Computed values

r²SCAN+U run on LuCr4Cm3O12 (Pm, No. 6) finished: size of the spin moment per chromium atom with spin-orbit interaction included = 2.39 Bohr magnetons, absolute local spin moment on curium including SOC = 6.16 Bohr magnetons
r²SCAN+rVV10 run on lithium thallium neptunium chloride LiTlNpCl5 (C2/c, No. 15) finished: size of the spin moment per neptunium atom with spin-orbit interaction included = 3.55 Bohr magnetons
r²SCAN+U+rVV10 run on copper rhenium oxide CuRe2O8 (P-1, No. 2) finished: size of the spin moment per copper atom with spin-orbit interaction included = 0.76 Bohr magnetons, net spin moment with SOC = 1.00 μB per formula unit
r²SCAN+rVV10 run on FeOTe (Pmma, No. 51) finished: size of the spin moment per iron atom with spin-orbit interaction included = 3.41 Bohr magnetons
r²SCAN+rVV10 run on BaCaEuSb2 (Cmc21) finished: size of the spin moment per europium atom with spin-orbit interaction included = 6.89 Bohr magnetons, net spin moment with SOC = 6.98 μB per formula unit
r²SCAN+rVV10 run on Pu3ICl7 (P3m1) finished: size of the spin moment per plutonium atom with spin-orbit interaction included = 4.80 Bohr magnetons, net spin moment with SOC = 15.57 μB per formula unit
r²SCAN+U run on thallium zinc nickel fluoride Tl2ZnNiF6 (P4/mmm, No. 123) finished: size of the spin moment per nickel atom with spin-orbit interaction included = 1.76 Bohr magnetons
r²SCAN+U+rVV10 run on copper platinum fluoride CuPt2F12 (P-1, No. 2) finished: size of the spin moment per copper atom with spin-orbit interaction included = 0.83 Bohr magnetons, size of the spin moment per platinum atom with spin-orbit interaction included = 0.26 Bohr magnetons, size of the spin moment per fluorine atom with spin-orbit interaction included = 0.07 Bohr magnetons, net spin moment with SOC = 2.46 μB per formula unit
r²SCAN+U run on barium gallium uranium bromide BaGa2UBr8 (P2/m, No. 10) finished: size of the spin moment per uranium atom with spin-orbit interaction included = 1.86 Bohr magnetons, net spin moment with SOC = 1.91 μB per formula unit
r²SCAN run on lithium neptunium tin selenide Li3NpSn2Se6 (C2/m, No. 12) finished: size of the spin moment per neptunium atom with spin-orbit interaction included = 2.91 Bohr magnetons
r²SCAN+rVV10 run on NaOsBr6 (C2/c) finished: size of the spin moment per osmium atom with spin-orbit interaction included = 1.52 Bohr magnetons
r²SCAN+U run on Ni5Ca4Te3O18 (C2/c, No. 15) finished: size of the spin moment per nickel atom with spin-orbit interaction included = 1.67 Bohr magnetons
r²SCAN run on calcium lead ruthenium oxide CaPb2RuO6 (R-3, No. 148) finished: size of the spin moment per ruthenium atom with spin-orbit interaction included = 1.19 Bohr magnetons, net spin moment with SOC = 1.99 μB per formula unit
r²SCAN run on sodium calcium americium oxide Na3Ca2AmO6 (C2/m, No. 12) finished: size of the spin moment per americium atom with spin-orbit interaction included = 3.80 Bohr magnetons, net spin moment with SOC = 3.87 μB per formula unit
r²SCAN run on CeAu2Cd intermetallic (Fm-3m, No. 225) finished: size of the spin moment per cerium atom with spin-orbit interaction included = 0.95 Bohr magnetons, net spin moment with SOC = 1.12 μB per formula unit
r²SCAN+rVV10 run on potassium lithium neptunium selenide K2LiNpSe4 (P2/m, No. 10) finished: size of the spin moment per neptunium atom with spin-orbit interaction included = 2.40 Bohr magnetons, size of the spin moment per selenium atom with spin-orbit interaction included = 0.11 Bohr magnetons
r²SCAN run on MnAu6Zn12 intermetallic (R-3, No. 148) finished: size of the spin moment per manganese atom with spin-orbit interaction included = 3.92 Bohr magnetons, net spin moment with SOC = 4.20 μB per formula unit
r²SCAN+rVV10 run on yttrium bismuth antimonide Y5Bi2Sb2 (Cmce, No. 64) finished: size of the spin moment per yttrium atom with spin-orbit interaction included = 0.24 Bohr magnetons, net spin moment with SOC = 2.44 μB per formula unit
r²SCAN+rVV10 run on NpSb (P4/mmm) finished: size of the spin moment per neptunium atom with spin-orbit interaction included = 3.92 Bohr magnetons, net spin moment with SOC = 4.34 μB per formula unit
r²SCAN+rVV10 run on NaCl-type MnTe finished: size of the spin moment per manganese atom with spin-orbit interaction included = 4.38 Bohr magnetons
r²SCAN+rVV10 run on SnMnCu2Te2Se2 (C2, No. 5) finished: size of the spin moment per manganese atom with spin-orbit interaction included = 4.22 Bohr magnetons
r²SCAN+rVV10 run on barium plutonium sulfide Ba4PuS6 (R-3c, No. 167) finished: size of the spin moment per plutonium atom with spin-orbit interaction included = 3.77 Bohr magnetons
r²SCAN+rVV10 run on thallium actinium uranium sulfide Tl3Ac3US8 (R-3m, No. 166) finished: size of the spin moment per uranium atom with spin-orbit interaction included = 1.76 Bohr magnetons, net spin moment with SOC = 1.88 μB per formula unit
r²SCAN+rVV10 run on thallium yttrium plutonium telluride Tl3YPu2Te6 (C2/m, No. 12) finished: size of the spin moment per plutonium atom with spin-orbit interaction included = 4.79 Bohr magnetons